Simulation summary

At the DFT-r2SCAN level, an O atom (of a hydroxyl; neighbours Zn at 2.03 Å (which has 4 O), Ga at 2.04 Å (5 O), Zn at 2.15 Å (4 O); H at 0.970 Å; 0.97 Å from the defect) at interstitial H (charge -1; as a hydroxyl; nearest metals Ga at 2.4 Å, Zn at 2.4 Å, Zn at 2.5 Å, Ga at 3.0 Å and Ga at 3.4 Å) in amorphous Ga-Zn oxide (Ga:Zn = 2:1) (remark: such values missed their lab check; a learned potential made the glass; metals trap two of the electrons; includes a lasting rearrangement of the glass) shows a quadrupole coupling C_Q of ¹⁷O of -5.58 MHz and a field-gradient asymmetry η of 0.62.
At the DFT-r2SCAN level, the (100) face of IrSi (Pnma, #62) (MnP-type structure, axes b < a < c, 16.6 Å slab, with a stepped cut in a cell of 6.50 × 7.06 Å at 63°, on one of the slab's two faces, for the Ir atom 1.51 Å below the outermost atom) shows a Bader charge of -1.58 e and a shortest Ir-Si distance of 2.35 Å.